The etch step (*O)3SiF + Cl2(g) → (*O)2SiClF + *OCl (Cl2 breaking the Si-O back bond) on α-quartz SiO2(10-10) with 7.6 vicinal silanols per nm² (1.31 nm² cell) was studied in r2SCAN+rVV10 (remark: the reference surface relaxed to a lower form), where its highest occupied level of the slab (before the step, relative to vacuum) equals -8.17 eV, its lowest unoccupied level of the slab (before the step, relative to vacuum) equals -1.96 eV and its change in the cell's outward dipole (at the transition state, from the surface before the step) equals 0.09 e Å.